Calculated properties

At the r2SCAN meta-GGA level, Co4LuYGe4 (Cmmm, no. 65) shows a near-Fermi-level density of states (DOS, window half-width ≈ 0.4 eV) of 0.580 states/eV per atom, a highest zone-center phonon frequency of the computed cell of 315.6 cm-1 and an enthalpy of mixing ΔH_mix from the I4/mmm end members YCo2Ge2 and LuCo2Ge2 of 1.578 meV/atom.